Calculated properties

With r2SCAN+D3(BJ), we obtain for VSe₂ (vanadium(IV) selenide) in P6₃/mmc (in the VS₂ lattice) a density of states within about 0.2 eV of the Fermi level of 0.183 states/eV per atom, a spin polarisation near the Fermi level of -20.44 % and a largest spin moment on one atom of 0.930 μB.
Calculations on Ir6SiGe in I-42m (+2.25% uniaxial strain along [001]) with r2SCAN+SOC yield a density of states within about 0.2 eV of the Fermi level of 0.535 states/eV per atom, an energy relative to the unstrained cell of 7.797 meV/atom and a uniaxial stress, positive in tension of 7.881 GPa.
With MS1, we obtain for vanadium phosphide (V₃P) in Pm3̄n (remark: doubtful: the average over energy may be far from the value at the Fermi level itself, and can even change the other way) a density of states within about 0.2 eV of the Fermi level of 0.579 states/eV per atom.
With BEEF-vdW, we obtain for the Ca-Ag-Cu compound Ca₃Ag₂Cu in Cmmm a density of states within about 0.2 eV of the Fermi level of 0.798 states/eV per atom.
With PBEsol, we obtain for the La-Ti-Ga compound LaTi₂Ga₂ in I4/mmm (in the LaSc₂Ga₂ lattice) a density of states within about 0.2 eV of the Fermi level of 1.091 states/eV per atom, a spin polarisation near the Fermi level of 12.94 %, a largest spin moment on one atom of 0.714 μB, a Drude plasma energy (mean over directions) of 3.031 eV, a Drude plasma energy (in the basal plane) of 2.775 eV and a Drude plasma energy (along c) of 3.488 eV.
With r2SCAN, we obtain for ordered Ba₀.₅Ca₀.₅RhGe in P4mm a density of states within about 0.2 eV of the Fermi level of 0.507 states/eV per atom, a Drude plasma energy (mean over directions) of 2.887 eV, a Drude plasma energy (in the basal plane) of 2.699 eV, a Drude plasma energy (along c) of 3.231 eV, a resistivity times mean free path, ρλ (mean over directions) of 26.11 10⁻¹⁶ Ω m² and a resistivity times mean free path, ρλ (in the basal plane) of 29.87 10⁻¹⁶ Ω m².
With LDA, we obtain for the Zr-Ta compound ZrTa in P4/nmm (in the ZrMo lattice) a density of states within about 0.2 eV of the Fermi level of 1.265 states/eV per atom and a mean Fermi velocity of 4.225 10⁵ m/s.
With SCAN+rVV10, we obtain for La₂Rh₄NiPdB₂ in I4/mmm a density of states within about 0.2 eV of the Fermi level of 0.170 states/eV per atom.
Calculations on the Ta-Au compound TaAu in Pmmn with rMS-RPBEl yield a density of states within about 0.2 eV of the Fermi level of 0.476 states/eV per atom and a mean Fermi velocity of 4.333 10⁵ m/s.
Calculations on the Nb-Zr-Zn compound NbZr₂Zn₃ in P4/mmm with SOGGA yield a density of states within about 0.2 eV of the Fermi level of 0.639 states/eV per atom.
Calculations on LaIrGa3 in I4mm with vdW-DF2 yield a density of states within about 0.2 eV of the Fermi level of 0.673 states/eV per atom.
Calculations on Y4VP2Se in P2/m with BEEF-vdW yield a density of states within about 0.2 eV of the Fermi level of 0.481 states/eV per atom, a spin polarisation near the Fermi level of 22.42 % and a largest spin moment on one atom of 2.955 μB.
With r2SCAN, we obtain for the W-Pt compound WPt₅ in P6̄2m (at a pressure of 3 GPa) a density of states within about 0.2 eV of the Fermi level of 1.023 states/eV per atom.
Calculations on NbRuIrCo in Pmmm (+1.6% biaxial strain in the (001) plane, other dimensions held) with PBEsol+SOC yield a density of states within about 0.2 eV of the Fermi level of 0.894 states/eV per atom and a mean Fermi velocity of 3.829 10⁵ m/s.
With r2SCAN, we obtain for Si2GeSn in P3m1 a density of states within about 0.2 eV of the Fermi level of 0.070 states/eV per atom.
Calculations on MnRh2Al3 in P4/mmm (+3% biaxial strain in the (110) plane) with PBEsol yield a density of states within about 0.2 eV of the Fermi level of 0.436 states/eV per atom, a spin polarisation near the Fermi level of -19.34 %, a largest spin moment on one atom of 2.027 μB, an energy relative to the unstrained cell of 21.35 meV/atom and a mean in-plane stress, positive in tension of 8.110 GPa.